Measurements on ZrO2 (phase not stated) at ambient pressure find a band gap of 5.8 eV (indirect). Calculations on orthorhombic ZrO2 in #29 (under 7.5 GPa pressure) with LAK yield a calculated band gap of 4.59 eV.
Measurements on In0.5Al0.5P (alloy, F-43m) find a smallest direct gap of 2.61 eV (film, 6e+17 carriers per cm³, p-type cladding layer in laser structure, photoreflectance). Calculations on rhombohedral ordered In0.5Al0.5P in #160 (+1.2% [11-20] uniaxial strain) with r2SCAN yield a calculated band gap of 1.49 eV.